{"compound": "α-cristobalite SiO₂(101) surface with 4.9 single silanol groups per nm²", "system": "C atom (in C3H7O2Si; bonded to H and 2 O) of the adsorbed product of the step O-SiMe2(NMe2)* + HCOOH → O-SiMe2(O2CH)* + HNMe2 (earlier: SiMe2(NMe2)2 binds at O-H and loses NMe2 as HNMe2), coverage = 0.61/nm2", "method": "HSE06 ΔSCF on r2SCAN+rVV10 geometries", "remark": "not checked against measurements; the product may have lower forms; less sure, as electrons probably drifted into a level that the hole pulls down", "core-level C 1s binding-energy shift (relative to C bonded to H and 2 O in gaseous HCOOH) [eV]": -0.10}